Computed values

| Crystal | Case | Functional | Result |
|---|---|---|---|
| Bi4/Ru(0001) | lowest heaped or upright form | r2SCAN+rVV10 | closest Bi···Bi contact within the cluster 3.09 Å; shortest distance to a surface Ru atom 2.65 Å; cluster charge by Bader (QTAIM) partitioning 0.63 e; Hirshfeld net spin population N↑ − N↓ of the cluster 0.6 μB; E_adh, frozen free-cluster reference (positive = bound) 7.17 eV |
| Bi6/Ta(110) | lowest heaped or upright form | r2SCAN+rVV10 | closest Bi···Bi contact within the cluster 2.81 Å; shortest distance to a surface Ta atom 2.81 Å; cluster charge by Bader (QTAIM) partitioning -1.73 e; Hirshfeld net spin population N↑ − N↓ of the cluster 0.0 μB; E_adh, frozen free-cluster reference (positive = bound) 12.81 eV |
| Bi ad-cluster of 2 atoms on Si(111) with full H termination, one H to each top Si atom | lowest heaped or upright form | r2SCAN+rVV10 | closest Bi···Bi contact within the cluster 2.66 Å; shortest distance to a surface H atom 3.19 Å; cluster charge by Bader (QTAIM) partitioning 0.04 e; Hirshfeld net spin population N↑ − N↓ of the cluster 0.0 μB; E_adh, frozen free-cluster reference (positive = bound) 0.20 eV |